Simulation summary

A boron–silicon defect pair (B_Al–Si_Al) in AlN (charge 0, spin 1/2, about C1 symmetry, nucleus: Al with 4 N at 1.89 to 1.92 Å, 3.11 Å from the atom with the most spin) was studied in HSE06, where its ²⁷Al nuclear quadrupole coupling constant (NQCC) equals 2.06 MHz, its ηQ equals 0.85, its spin density integrated over the atom's Voronoi cell equals 0.014 electrons, its PAW-sphere s spin population of the atom equals 0.002 electrons, its Np↑ − Np↓ in the atom's PAW sphere equals 0.003 electrons and its d contribution to the site's PAW-sphere spin magnetisation equals 0.002 electrons.